Calculated properties

Ge$_3$Bi$_{12}$Si$_2$Te$_{19}$ (P31m, no. 157), far pair | MS0 (remark: doubtful: it includes the strain energy of another functional's geometry) | interaction energy of the pair (negative for attraction) -0.501 eV
Mg$_{12}$CSe$_{11}$ (R3, no. 146), far pair | r2SCAN0 (remark: doubtful: it includes the strain energy of another functional's geometry) | interaction energy of the pair (negative for attraction) -0.281 eV
Mg2Ga10B3N3P12 (Cm), far pair | DFT (r2SCAN) (remark: doubtful: the cells may differ in a second way, such as a distortion that only some of them made, so their differences needn't come from the stated change) | interaction energy of the pair (negative for attraction) 1.846 eV
Y$_8$SbB$_{18}$ (R3m, no. 160), middle pair | r2SCAN+SOC (remark: doubtful: it includes the strain energy of another functional's geometry) | interaction energy of the pair (negative for attraction) 0.591 eV
In6GaSnP6 (R3), far pair | DFT (PBEsol) | interaction energy of the pair (negative for attraction) -0.348 eV
In$_7$PbO$_{12}$ (P1, no. 1), middle pair | vdW-DF2 (remark: doubtful: it includes the strain energy of another functional's geometry) | interaction energy of the pair (negative for attraction) -0.093 eV
Ge23Se (P1), middle pair | GFN1-xTB (tight binding) (remark: doubtful: the cells may differ in a second way, such as a distortion that only some of them made, so their differences needn't come from the stated change) | interaction energy of the pair (negative for attraction) -1.172 eV
Ga11GeSe6S6 (P3), far pair | DFT-LDA (remark: doubtful: it includes the strain energy of another functional's geometry) | interaction energy of the pair (negative for attraction) -0.436 eV
Sr$_9$YAg$_4$Zn$_2$ (Cm, no. 8), middle pair | DFT (PBEsol) (remark: doubtful: the cell, or its vacuum, may be too small for this result) | interaction energy of the pair (negative for attraction) 0.077 eV
Pt3Cu16Au2Zn3 (C2), far pair | hybrid DFT (HSE06) (remark: doubtful: it includes the strain energy of another functional's geometry) | interaction energy of the pair (negative for attraction) -0.063 eV
WV$_2$O$_5$N (Cmm2, no. 35), close pair | OFR2 (remark: doubtful: it includes the strain energy of another functional's geometry) | interaction energy of the pair (negative for attraction) 0.047 eV
Mg$_{25}$Sn$_2$Te$_{27}$ (Cm, no. 8), close pair | DFT (PBEsol) | interaction energy of the pair (negative for attraction) -0.028 eV
Pt14BiSi20 (P1), close pair | DFT (PBEsol) (remark: doubtful: the cells may differ in a second way, such as a distortion that only some of them made, so their differences needn't come from the stated change) | interaction energy of the pair (negative for attraction) -0.072 eV
Be$_2$Cd$_5$GaSe$_8$ (P1, no. 1), close pair | PET-MAD-S 1.6 (machine-learned potential) | interaction energy of the pair (negative for attraction) 0.666 eV
In$_2$Al$_9$GeAs$_2$Sb$_{10}$ (Pm, no. 6), close pair | r2SCAN+D3(BJ) (remark: doubtful: the cell, or its vacuum, may be too small for this result) | interaction energy of the pair (negative for attraction) -0.075 eV
YSc$_6$Se$_7$S (P$\bar{4}$m2, no. 115), middle pair | hybrid DFT (HSE06) (remark: doubtful: it includes the strain energy of another functional's geometry) | interaction energy of the pair (negative for attraction) 0.456 eV
Sc$_{11}$Ti$_2$Cu$_{13}$O$_{26}$ (P1, no. 1), far pair | MACE-MPA-0+D3(BJ) (machine-learned potential) (remark: doubtful: the cells may differ in a second way, such as a distortion that only some of them made, so their differences needn't come from the stated change) | interaction energy of the pair (negative for attraction) 0.270 eV
Ta$_2$PTe$_7$I$_2$ (P1, no. 1), far pair | HSE06+D3(BJ) (remark: doubtful: it includes the strain energy of another functional's geometry) | interaction energy of the pair (negative for attraction) -0.590 eV
Ir$_4$NbSn$_7$ (Fd$\bar{3}$m, no. 227), far pair | optB88-vdW (remark: doubtful: it includes the strain energy of another functional's geometry) | interaction energy of the pair (negative for attraction) 0.797 eV
CdIn$_5$Ga$_2$As$_6$Sb$_2$ (P1, no. 1), close pair | r2SCAN+D3(BJ)-ATM+SOC (remark: doubtful: it includes the strain energy of another functional's geometry) | interaction energy of the pair (negative for attraction) 0.120 eV
Ga$_7$SeN$_8$ (Cm, no. 8), close pair | MACE-MPA-0 (machine-learned potential) | interaction energy of the pair (negative for attraction) -0.744 eV
Ga$_6$Al$_{15}$Si$_2$P$_{19}$ (P1, no. 1), far pair | hybrid DFT (HSE06) (remark: doubtful: it includes the strain energy of another functional's geometry) | interaction energy of the pair (negative for attraction) -0.221 eV
Cu$_4$Zn$_2$Sn$_2$TeS$_5$Se$_2$ (P1, no. 1), middle pair | r2SCAN+D3(BJ)-ATM | interaction energy of the pair (negative for attraction) 0.021 eV
Ta$_6$VMo$_5$C$_2$N$_6$ (Cm, no. 8), close pair | DFT (r2SCAN) (remark: doubtful: the reference from which the result counts may be unsound) | interaction energy of the pair (negative for attraction) -0.742 eV